Calculated properties

amorphous form of InGaZnO₄, In atom (with a share of the trapped electrons; neighbours O at 2.19, 2.25 and 2.28 Å; nearest metal In at 2.80 Å; 1.86 Å from the defect) at an O vacancy (charge 0; the missing O was bonded to 2 In and 1 Ga; nearest metals In at 1.9 Å, In at 1.9 Å, Ga at 3.0 Å, In at 3.1 Å and Ga at 3.5 Å) / r2SCAN ΔSCF (remark: not checked against measurements; a learned potential made the glass) / core-level In 3d binding-energy shift (relative to its element's mean in the defect-free film) -0.17 eV